Computed values

At the PET-OMat-S (machine-learned potential) level, ordered Cs0.5Rb0.5MgP (space group P4mm, No. 99) shows an average volume per atom of 28.8 Å3/atom.

According to MS-PBEl, a sheet of Na2ZrCl6 (space group R-3) (2 layers) has a conduction band minimum below the vacuum level of 4.06 eV.

According to GGA-PBEsol, Ni4PdAlGa2 (space group P4/mmm, No. 123) has an average volume per atom of 11.9 Å3/atom.

At the HSE level, Fe3Pt4In (space group Pmmm, No. 47) shows a N(E) within ~0.4 eV of EF of 0.283 states/eV per atom, a spin polarization near the Fermi level of -33.19 % and a largest local spin magnetic moment μ_spin of 3.620 μB.

According to LAK, hafnium germanate (HfGeO4) (space group P4/nbm, No. 125) has an optical transition energy (median) of 10.38 eV.

At the r²SCAN level, a substitutional silver impurity at the mercury site in HgZn2S2Se (space group P3m1, No. 156) (site fraction 1/4) (remark: doubtful: the moment doesn't fit the electron count, so bands are partly filled on this k-mesh) shows a total magnetic moment per cell of 0.556 μB and a largest local spin magnetic moment μ_spin of 0.090 μB.

According to HSE, IrRhNi2(100) surface (space group I-4m2, No. 119) (film thickness 5.4 Å) has a N(E) within ~0.2 eV of EF of 0.938 states/eV per atom.

At the DFT-LDA level, V2W(10-10) surface (space group P-3m1, No. 164) (film thickness 3.7 Å) shows a N(E) within ~0.2 eV of EF of 1.446 states/eV per atom.